Simulation summary

Q: What does r2SCAN-D4//ωB97X-D3(BJ) give for the gas-phase dissociation Zr(OiPr)4 → Zr(OiPr)3 + OiPr (remark: not checked against measurements)?
A: The D_0 is 4.71 eV.

Q: What does PBE0-D3(BJ)//ωB97X-D3(BJ) give for cleavage of the SiF2(OH)–OH bond in gas-phase SiF2(OH)2 (remark: not checked against measurements)?
A: The D_0 is 5.68 eV.

Q: What does CCSD(T)//ωB97X-D3(BJ) give for the gas-phase dissociation SiH2Et2 → SiH2Et + C2H5 (remark: not checked against measurements)?
A: The D_0 is 3.64 eV.

Q: What does ωB97M-V//ωB97X-D3(BJ) give for the gas-phase dissociation AlHEt → AlH + C2H5 (remark: not checked against measurements)?
A: The D_0 is 1.59 eV.

Q: What does B2GP-PLYP-D3(BJ)//ωB97X-D3(BJ) give for the gas-phase dissociation BMe(OH2) → BMe + H2O (remark: not checked against measurements)?
A: The D_0 is 0.19 eV.

Q: What does CCSD(T)//ωB97X-D3(BJ) give for cleavage of the SnH2–NH2 bond in gas-phase SnH2(NH2) (remark: not checked against measurements)?
A: The D_0 is 2.05 eV.

Q: What does CCSD(T)//ωB97X-D3(BJ) give for the gas-phase bond fission of C2H5Br yielding CH3CHBr + H (parent molecule: bromoethane) (remark: not checked against measurements)?
A: The D_0 is 4.18 eV.

Q: What does PBE0-D3(BJ)//ωB97X-D3(BJ) give for the gas-phase dissociation GeEt → Ge + C2H5 (remark: not checked against measurements; an atom's spin-orbit lowering may be too small)?
A: The D_0 is 2.40 eV.

Task: estimate the PBE0-D3(BJ)//ωB97X-D3(BJ) result for cleavage of the Ga(CF3)2–CF3 bond in gas-phase Ga(CF3)3 (remark: not checked against measurements).
Answer: D_0 2.77 eV

Q: What does ωB97M-V//ωB97X-D3(BJ) give for the gas-phase dissociation Ni(MeCp)F → Ni(MeCp) + F (remark: not checked against measurements)?
A: The D_0 is 5.18 eV.

Task: estimate the PBE0-D3(BJ)//ωB97X-D3(BJ) result for the gas-phase dissociation Ni(CO)2(NH3) → Ni(CO)2 + NH3 (remark: not checked against measurements).
Answer: D_0 0.93 eV

Q: What does ωB97M-V//ωB97X-D3(BJ) give for cleavage of the CHF2CF2–CHF2 bond in gas-phase CHF2CF2CHF2 (parent molecule: 1,1,2,2,3,3-hexafluoropropane) (remark: not checked against measurements)?
A: The D_0 is 3.99 eV.

Q: What does r2SCAN-D4//ωB97X-D3(BJ) give for the gas-phase bond fission of IrOBr4 yielding IrOBr3 + Br (remark: not checked against measurements)?
A: The D_0 is 1.26 eV.

Task: estimate the PBE0-D3(BJ)//ωB97X-D3(BJ) result for the gas-phase dissociation TaFCl → TaF + Cl (remark: not checked against measurements; a ground state's spin is unsure).
Answer: D_0 5.17 eV

Task: estimate the CCSD(T)//ωB97X-D3(BJ) result for the gas-phase bond fission of RhF(CO)2 yielding Rh(CO)2 + F (remark: not checked against measurements).
Answer: D_0 4.49 eV

Q: What does PBE0-D3(BJ)//ωB97X-D3(BJ) give for the dissociation of gaseous Ir(OH) into Ir and OH (remark: not checked against measurements)?
A: The D_0 is 3.22 eV.

Task: estimate the CCSD(T)//ωB97X-D3(BJ) result for the gas-phase dissociation SnH3Ph → SnH3 + Ph (remark: not checked against measurements).
Answer: D_0 3.37 eV

Q: What does PBE0-D3(BJ)//ωB97X-D3(BJ) give for the gas-phase dissociation Zr(vinyl)Cl3 → Zr(vinyl)Cl2 + Cl (remark: not checked against measurements)?
A: The D_0 is 4.86 eV.

Task: estimate the B2GP-PLYP-D3(BJ)//ωB97X-D3(BJ) result for the gas-phase dissociation SnCl(OMe) → Sn(OMe) + Cl (remark: not checked against measurements).
Answer: D_0 4.16 eV

Q: What does PBE0-D3(BJ)//ωB97X-D3(BJ) give for the gas-phase dissociation TaCl4(dmae) → TaCl4 + dmae (dmae: 2-dimethylaminoethoxo) (remark: not checked against measurements)?
A: The D_0 is 4.69 eV.

Q: What does ωB97M-V//ωB97X-D3(BJ) give for the gas-phase bond fission of AsHI yielding AsI + H (remark: not checked against measurements)?
A: The D_0 is 2.75 eV.

Task: estimate the ωB97M-V//ωB97X-D3(BJ) result for the gas-phase dissociation NHF2 → NF2 + H (remark: not checked against measurements).
Answer: D_0 3.09 eV

Q: What does PBE0-D3(BJ)//ωB97X-D3(BJ) give for cleavage of the Fe(CO)2(NO)–NO bond in gas-phase Fe(CO)2(NO)2 (remark: not checked against measurements)?
A: The D_0 is 1.85 eV.

Task: estimate the ωB97M-V//ωB97X-D3(BJ) result for the gas-phase dissociation nacnac → CH3NC(CH3)CHC(CH3)N + CH3 (parent molecule: the neutral radical of the N,N'-dimethyl-2,4-pentanediiminato ligand) (remark: not checked against measurements).
Answer: D_0 3.02 eV

Q: What does ωB97M-V//ωB97X-D3(BJ) give for the dissociation of gaseous V(NH2) into V and NH2 (remark: not checked against measurements; a ground state's spin is unsure)?
A: The D_0 is 3.33 eV.

Task: estimate the PBE0-D3(BJ)//ωB97X-D3(BJ) result for cleavage of the Mo(CO)4–PF3 bond in gas-phase Mo(CO)4(PF3) (remark: not checked against measurements).
Answer: D_0 1.55 eV

Task: estimate the PBE0-D3(BJ)//ωB97X-D3(BJ) result for cleavage of the SiH2–PH3 bond in gas-phase SiH2(PH3) (remark: not checked against measurements).
Answer: D_0 1.22 eV

Q: What does PBE0-D3(BJ)//ωB97X-D3(BJ) give for the gas-phase dissociation HfCl3(Me-amd) → HfCl2(Me-amd) + Cl (Me-amd: N,N'-dimethylacetamidinato) (remark: not checked against measurements)?
A: The D_0 is 5.15 eV.

Task: estimate the B2GP-PLYP-D3(BJ)//ωB97X-D3(BJ) result for the dissociation of gaseous In(NCO) into In and NCO (remark: not checked against measurements).
Answer: D_0 4.33 eV

Q: What does ωB97M-V//ωB97X-D3(BJ) give for the gas-phase dissociation InMe2(nBu) → InMe2 + nBu (remark: not checked against measurements)?
A: The D_0 is 2.58 eV.

Q: What does B2GP-PLYP-D3(BJ)//ωB97X-D3(BJ) give for the gas-phase dissociation BMe2 → BMe + CH3 (remark: not checked against measurements)?
A: The D_0 is 3.23 eV.

Q: What does B2GP-PLYP-D3(BJ)//ωB97X-D3(BJ) give for the gas-phase dissociation BH3(PMe3) → BH3 + PMe3 (remark: not checked against measurements)?
A: The D_0 is 1.61 eV.